DFT results

Task: estimate the r2SCAN+rVV10 result for KSe4SiY (space group P21, monoclinic).
Answer: formation energy per atom -1.43 eV/atom

Task: estimate the GGA-PBEsol result for KO3PdSm (space group C2/m, monoclinic).
Answer: f → unoccupied band transition energy within Hubbard-I 6.2 eV

Task: estimate the r²SCAN result for potassium trimolybdate (K2Mo3O10) (space group Fmm2, orthorhombic).
Answer: ρ_calc 4.51 g cm⁻³, formation energy ΔEcp relative to the most competing phases 97 meV/atom and cohesive energy 5.24 eV/atom
When K2Mo3O10 (C2/c) is measured, the density is 3.6 g/cm³ (single crystal, experimental density, direct density measurement).

Task: estimate the r2SCAN+U result for Cl11Cs7Ni2 (space group C2/m, monoclinic).
Answer: largest atom-resolved magnetic moment 1.67 μB, magnetization 0.00 T and energy change from FM to the most stable non-FM ordering -3.9 meV per magnetic atom